First-principles data

RbTl$_3$I$_6$O$_{18}$ (P-1, No. 2)
functional: DFT-r2SCAN
mass per unit volume: 5.88 g/cm3
decomposition energy (negative if stable): -1 meV atom⁻¹
cohesive energy (E$_{coh}$): 2.92 eV atom⁻¹

HgEu$_3$O (Pm-3m, No. 221)
functional: DFT-r2SCAN
mass per unit volume: 8.98 g/cm3
decomposition energy (negative if stable): 15 meV atom⁻¹
cohesive energy (E$_{coh}$): 3.46 eV atom⁻¹
N(E$_F$): 1.31 per eV per atom

In$_5$Cu$_2$Ba (Immm, No. 71)
functional: DFT-r2SCAN
mass per unit volume: 7.34 g/cm3
decomposition energy (negative if stable): 38 meV atom⁻¹
cohesive energy (E$_{coh}$): 3.03 eV atom⁻¹
N(E$_F$): 0.32 per eV per atom

TiCu$_{28}$La$_3$O$_{48}$ (P1, No. 1)
functional: r²SCAN+U
mass per unit volume: 6.48 g/cm3
decomposition energy (negative if stable): 128 meV atom⁻¹

Ca2Pd2In (C2/c)
functional: r²SCAN+rVV10
mass per unit volume: 6.00 g/cm3
decomposition energy (negative if stable): -35 meV atom⁻¹
cohesive energy (E$_{coh}$): 3.94 eV atom⁻¹
N(E$_F$): 0.28 per eV per atom

BiLa$_3$O$_6$ (I2$_1$3, No. 199)
functional: DFT-r2SCAN
mass per unit volume: 6.60 g/cm3
decomposition energy (negative if stable): 46 meV atom⁻¹
cohesive energy (E$_{coh}$): 6.16 eV atom⁻¹

dolomite-type SrSnB$_2$O$_6$ (R-3, No. 148)
functional: DFT-r2SCAN
mass per unit volume: 4.51 g/cm3
decomposition energy (negative if stable): -22 meV atom⁻¹
cohesive energy (E$_{coh}$): 6.04 eV atom⁻¹

Mg2Rh (I4/mmm)
functional: DFT-r2SCAN
mass per unit volume: 4.97 g/cm3
decomposition energy (negative if stable): -28 meV atom⁻¹
cohesive energy (E$_{coh}$): 3.38 eV atom⁻¹
N(E$_F$): 0.30 per eV per atom

1T-hafnium(IV) selenide (P-3m1, No. 164)
functional: vdW-DF3-opt2
mass per unit volume: 7.56 g/cm3
decomposition energy (negative if stable): -158 meV atom⁻¹
measured: density = 7.46 g/cm³

Nd$_4$N$_2$S$_3$ (C2/m, No. 12)
functional: DFT-r2SCAN
mass per unit volume: 5.41 g/cm3
decomposition energy (negative if stable): -32 meV atom⁻¹

K$_2$CsSb$_2$Br$_9$ (P-3m1, No. 164)
functional: r²SCAN+rVV10
mass per unit volume: 3.91 g/cm3
decomposition energy (negative if stable): 32 meV atom⁻¹
cohesive energy (E$_{coh}$): 2.80 eV atom⁻¹

WV$_7$Ca$_{12}$O$_{32}$ (P1, No. 1)
functional: PBE0
mass per unit volume: 3.80 g/cm3
decomposition energy (negative if stable): 31 meV atom⁻¹

orthorhombic dicalcium germanide
functional: r²SCAN+rVV10
mass per unit volume: 3.08 g/cm3
decomposition energy (negative if stable): -75 meV atom⁻¹
cohesive energy (E$_{coh}$): 3.56 eV atom⁻¹

Ca16Mg7CrBi16 (P1)
functional: r²SCAN+rVV10
mass per unit volume: 5.69 g/cm3
decomposition energy (negative if stable): 18 meV atom⁻¹
cohesive energy (E$_{coh}$): 3.18 eV atom⁻¹
N(E$_F$): 0.06 per eV per atom

K2ZrO3 (Pnma)
functional: r²SCAN+rVV10
mass per unit volume: 3.44 g/cm3
decomposition energy (negative if stable): 24 meV atom⁻¹
cohesive energy (E$_{coh}$): 5.45 eV atom⁻¹
measured: density = 3.3 g/cm³ (single crystal, X-ray density, X-ray diffraction)

CuBa$_2$O$_2$I (P2$_1$/m, No. 11)
functional: r²SCAN+rVV10
mass per unit volume: 4.94 g/cm3
decomposition energy (negative if stable): 8 meV atom⁻¹
cohesive energy (E$_{coh}$): 4.78 eV atom⁻¹

MoTiN$_2$ (P6$_3$/mmc, No. 194)
functional: DFT-HSE06
mass per unit volume: 7.48 g/cm3
decomposition energy (negative if stable): 237 meV atom⁻¹

BiNi$_2$S (Fmm2, No. 42)
functional: r²SCAN+rVV10
mass per unit volume: 8.64 g/cm3
decomposition energy (negative if stable): 58 meV atom⁻¹
cohesive energy (E$_{coh}$): 4.10 eV atom⁻¹
N(E$_F$): 0.27 per eV per atom

Sn$_2$Pd$_2$Sc$_2$Er$_5$ (Imm2, No. 44), no spin
functional: DFT-r2SCAN
mass per unit volume: 8.22 g/cm3
N(E$_F$): 0.839 per eV per atom

Zr$_4$YN$_4$ (I4/m, No. 87)
functional: DFT-r2SCAN
mass per unit volume: 6.71 g/cm3
decomposition energy (negative if stable): 37 meV atom⁻¹
cohesive energy (E$_{coh}$): 6.85 eV atom⁻¹
N(E$_F$): 0.33 per eV per atom

PtScSi (Pnma, No. 62)
functional: DFT-PBEsol
mass per unit volume: 9.12 g/cm3
decomposition energy (negative if stable): -48 meV atom⁻¹
N(E$_F$): 0.39 per eV per atom

SnK$_2$P$_2$ (Ibam, No. 72)
functional: r²SCAN+rVV10
mass per unit volume: 2.79 g/cm3
decomposition energy (negative if stable): 37 meV atom⁻¹
cohesive energy (E$_{coh}$): 2.96 eV atom⁻¹

SnZrSrBaO$_6$ (F-43m, No. 216)
functional: r²SCAN+rVV10
mass per unit volume: 6.29 g/cm3
decomposition energy (negative if stable): 21 meV atom⁻¹
cohesive energy (E$_{coh}$): 6.18 eV atom⁻¹

potassium hexafluorobismuthate (P4_2/mcm, no. 132)
functional: r²SCAN+rVV10
mass per unit volume: 4.45 g/cm3
decomposition energy (negative if stable): 18 meV atom⁻¹
cohesive energy (E$_{coh}$): 3.48 eV atom⁻¹